Simulation summary

BaAuZn in Cmcm by r²SCAN => heat of formation -0.59 eV per atom
Pb2OF2 in P4_2/nmc by r²SCAN => heat of formation -2.14 eV per atom
Ba3SrMn2O6 in C2 by GGA-PBEsol => heat of formation -2.36 eV per atom
Lu2Zr2S7 in Fd-3m by r²SCAN => heat of formation -1.81 eV per atom
Ba2Ni2Pd2Sb3 in I-4m2 by vdW-DF2 => heat of formation -0.52 eV per atom
Ta3FePd in Cmme by HSE (remark: doubtful: it includes the strain energy of another functional's geometry) => heat of formation -0.16 eV per atom
SrIrNi in Imma by DFT-LDA (remark: doubtful: it includes the strain energy of another functional's geometry) => heat of formation -0.19 eV per atom
LiCoC4O4 in I-4m2 by r²SCAN => heat of formation -0.80 eV per atom
Zn2TiO4 in I4/mmm by HSE => heat of formation -1.88 eV per atom [expt.: Zn2TiO4 (Fd-3m): formation enthalpy -393.1 kcal/mol (298 K)]
LaNbB4 in P6/mmm by r²SCAN => heat of formation -0.64 eV per atom
Ni5GeSi in P4/mmm by vdW-DF2 (remark: doubtful: it includes the strain energy of another functional's geometry) => heat of formation -0.09 eV per atom
BaLaBiZrO6 in R3 by HSE => heat of formation -2.82 eV per atom
Ca2Pt4AgSb3 in P-4m2 by r2SCAN+rVV10 (remark: doubtful: it includes the strain energy of another functional's geometry) => heat of formation -0.71 eV per atom
LaLuCu2Ni2 in P-3m1 by OFR2 (remark: doubtful: it includes the strain energy of another functional's geometry) => heat of formation -0.29 eV per atom
MnPtCo3Ni3 in Amm2 by PET-OMat-S (machine-learned potential) => heat of formation -0.04 eV per atom
HfTiNi in Pnma by r²SCAN => heat of formation -0.34 eV per atom
Ba2Ca4Si3GeO14 in Pm by GGA-PBEsol => heat of formation -2.92 eV per atom
HfV2Ta6C6 in Immm by OFR2 (remark: doubtful: it includes the strain energy of another functional's geometry) => heat of formation -0.62 eV per atom
Pb4SnSTe2Se2 in C2/m by r²SCAN => heat of formation -0.52 eV per atom
CsKTeSe in P3m1 by PBEsol+D3(BJ) (remark: doubtful: it includes the strain energy of another functional's geometry) => heat of formation -0.95 eV per atom
YAuOTe in Cmme by HSE => heat of formation -1.95 eV per atom
Al3BNP3 in Cm by PET-MAD-S 1.6 (machine-learned potential) => heat of formation -0.50 eV per atom
Ge2SnSi3C6 in P1 by HSE => heat of formation 0.54 eV per atom
ordered Hf0.5Ti0.5Pt5 in C2/m by r²SCAN => heat of formation -0.72 eV per atom